First-principles data

According to PBEsol, Sc₈MnFeCu₆ (space group Fmmm) has a volume per atom of 16.1 A^3/atom. According to EAM (force field), Pd5Ag7 (space group C2/m) has a volume per atom of 16.0 A^3/atom. According to HSE06, YMoW₃Cu₃O₁₂ (space group R-3) has a volume per atom of 11.1 A^3/atom. At the SevenNet-l3i5 (machine-learned potential) level, Na₄Ag₂SbBi (space group Amm2) shows a volume per atom of 27.6 A^3/atom. According to PET-OMat-S (machine-learned potential), TiCoAgAl (space group P4mm) has a volume per atom of 14.6 A^3/atom. At the r²SCAN level, SrGaNbO₅ (space group C2/c) shows a volume per atom of 13.7 A^3/atom. At the r²SCAN level, Hg2AlGa3Se4Te4 (space group C2) shows a volume per atom of 29.6 A^3/atom. According to MACE-MPA-0 (machine-learned potential), Hf₅Mn₄Ru (space group P4/mmm) has a volume per atom of 16.2 A^3/atom. At the EAM (force field) level, δ-Pd2Al3 (space group P-3m1) shows a volume per atom of 17.7 A^3/atom. According to PBEsol, BaSrAu₂Sn (space group C2) has a volume per atom of 28.1 A^3/atom. According to PBEsol, YbGa₂Al₂ (space group I4/mmm) has a volume per atom of 18.7 A^3/atom. At the PBEsol level, LaCuP (space group Cmcm) shows a volume per atom of 19.3 A^3/atom.